Computed values

When gaseous Hf(MeCp)2(OMe) (name: methoxobis(methylcyclopentadienyl)hafnium) is calculated with ωB97X-D3(BJ), the highest Hirshfeld spin population on one methylcyclopentadienyl ligand is 0.14 and the Hirshfeld spin population on the methoxy ligand is 0.01.